According to r2SCAN+rVV10 on rescaled r2SCAN geometries, Cl at a vacancy trap on the Ru sublattice of RuAl (space group Pm-3m, #221) (Cl coordinated by 8 Al and 3 Ru) (remark: not checked against measurements) has a binding energy E_b between the vacancy and the Cl interstitial (zero-point vibrations omitted, positive if binding is favourable) of 3.64 eV and an energy released when the vacancy captures an interstitial Cl atom (positive if exothermic, with r²SCAN zero-point correction) of 3.69 eV.

At the PBEsol on rescaled r2SCAN geometries level, Cl at a vacancy trap on the N sublattice of TiN (space group Fm-3m, #225) (Cl coordinated by 6 Ti and 12 N) (remark: not checked against measurements; the small cell strains the interstitial, raising its energy) shows a binding energy E_b between the vacancy and the Cl interstitial (zero-point vibrations omitted, positive if binding is favourable) of 6.71 eV and an energy released when the vacancy captures an interstitial Cl atom (positive if exothermic, with r²SCAN zero-point correction) of 6.71 eV.